Computed values

[DFT-PBEsol] PdCrSb2(10-10) slab (space group P-3m1), 10.6 Å film: magnetic moment = 0.7 μ_B/atom
[DFT-r2SCAN] Co2NiPt2CuAl6 (space group Pmm2) (remark: doubtful: it includes the strain energy of another functional's geometry): mixing energy relative to Co2Ni3CuAl6 and Co2Pt3CuAl6 in the Pmm2 structure = -22.68 meV/atom